Computed values

Q: What does r2SCAN give for Mg replacing Zn in Co2InIr2Ti2Zn (P-4m2, no. 115) (sublattice concentration 1/4)?
A: The density of states N(E) averaged over approximately E_F ± 0.4 eV is 0.399 states/eV per atom, the spin polarization around the Fermi energy is 32.18 %, the total spin magnetic moment of the cell is 4.912 μ_B and the largest atomic spin magnetic moment is 1.263 μ_B.

Task: estimate the HSE06+D3 result for InS3Si (P-31m, no. 162).
Answer: calculated band gap 2.35 eV

Q: What does HSE06 give for the (10-10) facet of IrSrZn2 (P6_3/mmc, no. 194) (11.2-Å-thick slab)?
A: The density of states N(E) averaged over approximately E_F ± 0.2 eV is 0.307 states/eV per atom.

Task: estimate the optB86b-vdW result for the (0001) facet of TaZn3 (P6_3/mmc, no. 194) (20.0-Å-thick slab) (remark: doubtful).
Answer: density of states N(E) averaged over approximately E_F ± 0.2 eV 0.543 states/eV per atom

Q: What does LDA give for a free-standing 2D crystal of BiSbSe2Te (P2_1/m, no. 11) (2-layer stack)?
A: The conduction band minimum below the vacuum level is 4.99 eV.

Task: estimate the OFR2 result for Ca5Ge3 (I4/mcm, no. 140) (remark: doubtful: the average over energy may be far from the value at the Fermi level itself, and can even change the other way).
Answer: density of states N(E) averaged over approximately E_F ± 0.4 eV 0.509 states/eV per atom

Q: What does HSE06 give for a neutral Ru-site vacancy (site 2 of 3) in PdRu3Sc4 (P4/mmm, no. 123) (32-atom cell, chemical potentials of the pure elements) (remark: doubtful: it includes the strain energy of another functional's geometry)?
A: The defect formation energy is 1.21 eV.

Task: estimate the optB86b-vdW result for BiPt2Sn (P-6m2, no. 187) (remark: doubtful: it includes the strain energy of another functional's geometry).
Answer: ΔH_f -0.39 eV atom⁻¹

Task: estimate the r2SCAN result for a (10-10)-oriented slab of Ag2CrO2 (t ≈ 10 Å, outermost Ag atoms replaced with Na).
Answer: density of states N(E) averaged over approximately E_F ± 0.2 eV 0.284 states/eV per atom, spin polarization around the Fermi energy 75.71 % and largest atomic spin magnetic moment 2.527 μ_B

Task: estimate the PET-OMat-S (machine-learned potential) result for BeNaAgSiSe4 (I-4) (remark: doubtful: the cell and its end members may not have kept one structure).
Answer: mixing enthalpy with respect to I-4 BeAg2SiSe4 and I-4 BeNa2SiSe4 19.26 meV atom⁻¹

Task: estimate the LDA result for the (100) surface of SnTe5 (P2/m) (16.4 Å film) (remark: doubtful: it includes the strain energy of another functional's geometry).
Answer: surface formation energy 0.41 J m-2

In the lab, MnPd (CuAuI type, P4/mmm) shows an ordered moment of 4.4 μB (for Mn, 298 K, neutron diffraction).
Q: What does PBEsol give for B2 MnPd (Pm-3m, no. 221)?
A: The density of states N(E) averaged over approximately E_F ± 0.4 eV is 0.665 states/eV per atom and the largest atomic spin magnetic moment is 3.849 μ_B.

Q: What does PBEsol give for CeNi2Si2 (I4/mmm, no. 139)?
A: The density of states N(E) averaged over approximately E_F ± 0.2 eV is 1.154 states/eV per atom.

Task: estimate the MACE-MPA-0+D3(BJ) (machine-learned potential) result for Ca2InLaS3Se (Pm, no. 6).
Answer: G_Hill 20.75 GPa, Hill-averaged Young's modulus 52.53 GPa, highest Γ-point phonon frequency of the simulation cell 242.6 cm⁻¹, mixing enthalpy with respect to P2/m Ca2LaInSe4 and P2/m Ca2LaInS4 -1.616 meV atom⁻¹, polycrystalline Poisson's ratio ν (Hill average) 0.266 and v_L (polycrystal) 3.926 km/s

Task: estimate the PBEsol result for the neutral Zr self-interstitial in Al8CoZr2 (P4/mmm, no. 123) (periodic cell with 33 atoms).
Answer: density of states N(E) averaged over approximately E_F ± 0.4 eV 0.418 states/eV per atom

Q: What does PET-OMat-S (machine-learned potential) give for Al2B2CoMn2 (Cmmm, no. 65)?
A: The ΔH_f is -0.54 eV atom⁻¹.

Task: estimate the r2SCAN result for AsClCu2 (P3m1, no. 156).
Answer: calculated band gap 0.00 eV

Q: What does PBEsol give for Ag2CuAl2 (R-3m)?
A: The bulk modulus B is 115 GPa.

Q: What does PBEsol give for Al4Co8Sc3Zr (Pm-3m, no. 221) (remark: doubtful)?
A: The spin polarization around the Fermi energy is 9.91 %.

Task: estimate the HISS result for a (010)-oriented slab of CrIrNi (≈8-Å-thick layer with the outermost Cr substituted by V, indices in the ordered crystal's lattice basis).
Answer: calculated band gap 0.00 eV

Q: What does LDA give for TiWCu (P4/nmm) (remark: doubtful: it includes the strain energy of another functional's geometry)?
A: The ΔH_f is -0.12 eV atom⁻¹.

Q: What does PBEsol give for the (100) surface of RbCl3 (P-1) (22.0 Å film)?
A: The calculated smallest direct gap is 2.315 eV.

Task: estimate the r2SCAN+rVV10 result for a free-standing 2D crystal of S2Sb (C2/m, no. 12) (2-layer stack) (remark: doubtful).
Answer: conduction band minimum below the vacuum level 3.83 eV

Task: estimate the r2SCAN+rVV10 result for Cs2I6Th (P-3m1, no. 164).
Answer: mean atomic volume 46.7 Å3/atom